Calculations on an In atom (bonded to 5 O; 3.95 Å from the defect) at an O vacancy holding two H (charge +2; as one H on metal and a hydroxyl; the missing O was bonded to 4 In; nearest metals In at 1.9 Å, In at 2.2 Å, In at 2.3 Å, In at 2.5 Å and In at 3.7 Å) in In2O3 in the amorphous phase with r²SCAN (remark: not checked against measurements; a learned potential made the glass; without the cell's charged background, about 0.2 eV higher per unit of positive charge; with the core hole its sign may differ) yield an In 1s BE shift (initial state only) vs. mean In BE of the defect-free film of 0.08 eV and an initial-state chemical shift of the In 1s XPS binding energy from the same atom's defect-free value of 0.06 eV. With r²SCAN, we obtain for an In atom (bonded to 5 O; to 6 O without the defect; 3.96 Å from the defect) at an O vacancy (charge 0; the missing O was bonded to 1 In and 2 Ga; nearest metals Ga at 1.5 Å, In at 1.7 Å, Ga at 2.9 Å, In at 3.0 Å and Zn at 3.2 Å) in In-Ga-Zn oxide (amorphous, 4:2:3 metal atomic ratio) (remark: not checked against measurements; a learned potential made the glass; with the core hole its sign may differ) an In 1s BE shift (initial state only) vs. mean In BE of the defect-free film of 0.32 eV and an initial-state chemical shift of the In 1s XPS binding energy from the same atom's defect-free value of 0.10 eV. With r²SCAN, we obtain for an In atom (bonded to 6 O; 3.96 Å from the defect) at an O vacancy holding one H (charge +1; as H on metal; the missing O was bonded to 1 In, 1 Ga and 1 Zn; nearest metals Zn at 1.9 Å, In at 2.2 Å, Zn at 2.7 Å, Ga at 2.9 Å and In at 3.2 Å) in low-density a-InGaZnO4 (ρ = 5.24 g/cm³) (remark: not checked against measurements; a learned potential made the glass; without the cell's charged background, about 0.2 eV higher per unit of positive charge; with the core hole its sign may differ) an In 1s BE shift (initial state only) vs. mean In BE of the defect-free film of -0.32 eV and an initial-state chemical shift of the In 1s XPS binding energy from the same atom's defect-free value of -0.04 eV. With r²SCAN, we obtain for an In atom (with a share of the trapped electrons; neighbours O at 2.11, 2.18, 2.34 and 2.39 Å; nearest metal Ga at 2.70 Å; 2.01 Å from the defect) at an O vacancy (charge 0; the missing O was bonded to 3 In and 1 Ga; nearest metals Ga at 1.8 Å, In at 2.0 Å, In at 2.4 Å, In at 2.5 Å and Ga at 3.5 Å) in In-Ga-Zn oxide (amorphous, 2:1:2 metal atomic ratio) (remark: not checked against measurements; a learned potential made the glass; with the core hole its sign may differ) an In 1s BE shift (initial state only) vs. mean In BE of the defect-free film of 0.38 eV and an initial-state chemical shift of the In 1s XPS binding energy from the same atom's defect-free value of 0.03 eV. With r²SCAN, we obtain for an In atom (bonded to 6 O; 2.87 Å from the defect) at interstitial H (charge -1; as a hydroxyl; nearest metals Ga at 2.3 Å, In at 2.5 Å, In at 2.7 Å, In at 2.9 Å and Zn at 3.2 Å) in amorphous In-Ga-Zn oxide (In:Ga:Zn = 2:2:1) (remark: not checked against measurements; a learned potential made the glass; metals trap two of the electrons, and in HSE06 such forms are almost never as stable as charge +1; without the cell's charged background, about 0.2 eV higher per unit of positive charge; with the core hole its sign may differ) an In 1s BE shift (initial state only) vs. mean In BE of the defect-free film of -0.37 eV and an initial-state chemical shift of the In 1s XPS binding energy from the same atom's defect-free value of -0.56 eV. With r²SCAN, we obtain for an In atom (bonded to 6 O; 3.58 Å from the defect) at interstitial H (charge -1; as H on metal; nearest metals In at 1.8 Å, In at 2.1 Å, Ga at 2.9 Å, In at 3.0 Å and Ga at 3.4 Å) in amorphous In-Ga-Zn oxide (In:Ga:Zn = 2:3:1) (remark: not checked against measurements; a learned potential made the glass; usually not the lowest form at this charge; without the cell's charged background, about 0.2 eV higher per unit of positive charge; with the core hole its sign may differ) an In 1s BE shift (initial state only) vs. mean In BE of the defect-free film of 0.23 eV and an initial-state chemical shift of the In 1s XPS binding energy from the same atom's defect-free value of -0.12 eV. Calculations on an In atom (bonded to 5 O; 3.98 Å from the defect) at an O vacancy holding one H (charge -1; as H on metal; the missing O was bonded to 2 In and 1 Zn; nearest metals Ga at 1.1 Å, Zn at 1.8 Å, Zn at 2.0 Å, In at 3.3 Å and Zn at 3.4 Å) in In-Ga-Zn oxide (amorphous, 3:1:1 metal atomic ratio) with r²SCAN (remark: not checked against measurements; a learned potential made the glass; it may ionize in a larger cell; metals trap two of the electrons, and in HSE06 such forms are almost never as stable as charge +1; without the cell's charged background, about 0.2 eV higher per unit of positive charge; with the core hole its sign may differ) yield an In 1s BE shift (initial state only) vs. mean In BE of the defect-free film of 0.34 eV and an initial-state chemical shift of the In 1s XPS binding energy from the same atom's defect-free value of 0.02 eV. With r²SCAN, we obtain for an In atom (bonded to 6 O; 3.85 Å from the defect) at interstitial H (charge -1; as a hydroxyl; nearest metals Ga at 2.4 Å, In at 2.8 Å, In at 2.9 Å, In at 3.1 Å and Ga at 3.1 Å) in In-Ga-Zn oxide (amorphous, 3:2:1 metal atomic ratio) (remark: not checked against measurements; a learned potential made the glass; metals trap two of the electrons, and in HSE06 such forms are almost never as stable as charge +1; includes a lasting rearrangement of the glass; without the cell's charged background, about 0.2 eV higher per unit of positive charge; with the core hole its sign may differ) an In 1s BE shift (initial state only) vs. mean In BE of the defect-free film of 0.30 eV and an initial-state chemical shift of the In 1s XPS binding energy from the same atom's defect-free value of 0.05 eV. Calculations on an In atom (bonded to 6 O; 2.97 Å from the defect) at an O vacancy holding one H (charge -1; as H on metal; the missing O was bonded to 2 In, 1 Ga and 1 Zn; nearest metals Ga at 2.0 Å, In at 2.2 Å, In at 2.2 Å, Zn at 2.3 Å and In at 3.4 Å) in In-Ga-Zn oxide (amorphous, 5:1:3 metal atomic ratio) with r²SCAN (remark: not checked against measurements; a learned potential made the glass; it may ionize in a larger cell; metals trap two of the electrons, and in HSE06 such forms are almost never as stable as charge +1; without the cell's charged background, about 0.2 eV higher per unit of positive charge; with the core hole its sign may differ) yield an In 1s BE shift (initial state only) vs. mean In BE of the defect-free film of 0.14 eV and an initial-state chemical shift of the In 1s XPS binding energy from the same atom's defect-free value of 0.28 eV. With r²SCAN, we obtain for an In atom (bonded to 6 O; 2.84 Å from the defect) at interstitial H (charge +1; as a hydroxyl; nearest metals In at 2.6 Å, Ga at 2.6 Å, In at 2.7 Å, Ga at 2.8 Å and In at 2.8 Å) in In-Ga-Zn oxide (amorphous, 2:1:1 metal atomic ratio) (remark: not checked against measurements; a learned potential made the glass; without the cell's charged background, about 0.2 eV higher per unit of positive charge; with the core hole its sign may differ) an In 1s BE shift (initial state only) vs. mean In BE of the defect-free film of -0.33 eV and an initial-state chemical shift of the In 1s XPS binding energy from the same atom's defect-free value of 0.04 eV. With r²SCAN, we obtain for an In atom (bonded to 5 O; 3.19 Å from the defect) at an O vacancy (charge 0; the missing O was bonded to 2 In and 1 Zn; nearest metals Zn at 1.7 Å, In at 1.7 Å, In at 2.1 Å, In at 3.2 Å and In at 3.4 Å) in amorphous InZnO_x (In/Zn = 1/1) (remark: not checked against measurements; a learned potential made the glass; with the core hole its sign may differ) an In 1s BE shift (initial state only) vs. mean In BE of the defect-free film of 0.21 eV and an initial-state chemical shift of the In 1s XPS binding energy from the same atom's defect-free value of -0.08 eV. Calculations on an In atom (bonded to 4 O; 3.60 Å from the defect) at an O vacancy (charge 0; the missing O was bonded to 1 In and 2 Ga; nearest metals Ga at 1.4 Å, In at 1.9 Å, Ga at 2.0 Å, In at 3.5 Å and In at 3.6 Å) in In-Ga-Zn oxide (amorphous, 4:1:1 metal atomic ratio) with r²SCAN (remark: not checked against measurements; a learned potential made the glass; with the core hole its sign may differ) yield an In 1s BE shift (initial state only) vs. mean In BE of the defect-free film of 0.33 eV and an initial-state chemical shift of the In 1s XPS binding energy from the same atom's defect-free value of -0.06 eV. Calculations on an In atom (bonded to 4 O; to 5 O without the defect; 2.65 Å from the defect) at an O vacancy holding one H (charge +1; as H on metal; the missing O was bonded to 1 In and 3 Zn; nearest metals Zn at 1.9 Å, Zn at 1.9 Å, Zn at 2.5 Å, In at 2.7 Å and In at 3.3 Å) in amorphous InZnO_x (In/Zn = 1/3) with r²SCAN (remark: not checked against measurements; a learned potential made the glass; the structure isn't a minimum in HSE06; without the cell's charged background, about 0.2 eV higher per unit of positive charge; with the core hole its sign may differ) yield an In 1s BE shift (initial state only) vs. mean In BE of the defect-free film of 0.10 eV and an initial-state chemical shift of the In 1s XPS binding energy from the same atom's defect-free value of 0.11 eV. Calculations on an In atom (bonded to 6 O; 3.05 Å from the defect) at an O vacancy holding two H (charge 0; as two H on metals; the missing O was bonded to 4 In; nearest metals In at 2.1 Å, In at 2.2 Å, In at 2.3 Å, In at 2.3 Å and In at 3.4 Å) in In-Ga-Zn oxide (amorphous, 10:1:1 metal atomic ratio) with r²SCAN (remark: not checked against measurements; a learned potential made the glass; with the core hole its sign may differ) yield an In 1s BE shift (initial state only) vs. mean In BE of the defect-free film of -0.26 eV and an initial-state chemical shift of the In 1s XPS binding energy from the same atom's defect-free value of 0.29 eV. Calculations on an In atom (bonded to 6 O; to 5 O without the defect; 3.27 Å from the defect) at interstitial H (charge -1; as H on metal; nearest metals Ga at 1.6 Å, Zn at 2.1 Å, In at 3.1 Å, Zn at 3.2 Å and In at 3.3 Å) in amorphous In-Ga-Zn oxide (In:Ga:Zn = 3:1:2) with r²SCAN (remark: not checked against measurements; a learned potential made the glass; usually not the lowest form at this charge; includes a lasting rearrangement of the glass; without the cell's charged background, about 0.2 eV higher per unit of positive charge; with the core hole its sign may differ) yield an In 1s BE shift (initial state only) vs. mean In BE of the defect-free film of -0.13 eV and an initial-state chemical shift of the In 1s XPS binding energy from the same atom's defect-free value of -0.23 eV. Calculations on an In atom (with a share of the trapped electrons; neighbours O at 2.09, 2.17, 2.19 and 2.38 Å; nearest metal In at 2.78 Å; 2.77 Å from the defect) at interstitial H (charge -1; as a hydroxyl; nearest metals Zn at 2.4 Å, In at 2.6 Å, In at 2.8 Å, In at 2.9 Å and In at 3.1 Å) in In-Ga-Zn oxide (amorphous, 5:1:6 metal atomic ratio) with r²SCAN (remark: not checked against measurements; a learned potential made the glass; metals trap two of the electrons, and in HSE06 such forms are almost never as stable as charge +1; includes a lasting rearrangement of the glass; without the cell's charged background, about 0.2 eV higher per unit of positive charge; with the core hole its sign may differ) yield an In 1s BE shift (initial state only) vs. mean In BE of the defect-free film of 0.37 eV and an initial-state chemical shift of the In 1s XPS binding energy from the same atom's defect-free value of 0.32 eV. Calculations on an In atom (bonded to 4 O; 3.23 Å from the defect) at interstitial H (charge +1; as a hydroxyl; nearest metals Zn at 2.4 Å, Zn at 2.6 Å, Zn at 2.6 Å, In at 2.7 Å and In at 2.8 Å) in amorphous InZnO_x (In/Zn = 1/2) with r²SCAN (remark: not checked against measurements; a learned potential made the glass; without the cell's charged background, about 0.2 eV higher per unit of positive charge; with the core hole its sign may differ) yield an In 1s BE shift (initial state only) vs. mean In BE of the defect-free film of 0.35 eV and an initial-state chemical shift of the In 1s XPS binding energy from the same atom's defect-free value of 0.16 eV. With r²SCAN, we obtain for an In atom (bonded to 5 O; to 6 O without the defect; 2.71 Å from the defect) at an O vacancy holding one H (charge -1; as H on metal; the missing O was bonded to 3 In; nearest metals In at 1.9 Å, In at 2.0 Å, In at 2.4 Å, In at 2.7 Å and Zn at 4.0 Å) in amorphous InZnO_x (In/Zn = 5/1) (remark: not checked against measurements; a learned potential made the glass; the structure isn't a minimum in HSE06; it may ionize in a larger cell; metals trap two of the electrons, and in HSE06 such forms are almost never as stable as charge +1; without the cell's charged background, about 0.2 eV higher per unit of positive charge; with the core hole its sign may differ) an In 1s BE shift (initial state only) vs. mean In BE of the defect-free film of 0.24 eV and an initial-state chemical shift of the In 1s XPS binding energy from the same atom's defect-free value of 0.20 eV.